Compound, Space group, Functional, Magnetic moment [μB per atom]
Mg5CdP2N2, P4/mmm, r2SCAN+rVV10, 0.00
Ca5I2O12, P1, GGA-PBE, 0.00